According to r2SCAN+rVV10, acetylacetone (enol) adsorbed on clean tungsten (110) surface (supercell area of 1.13 nm²) has a d(O_ads–W_surf), shortest of 2.01 Å, a d(C_ads–W_surf), shortest of 2.20 Å, a maximum relative elongation of the molecule's C–O bonds on adsorption of 11 % and an adsorbate net charge from Bader analysis of -1.36 e.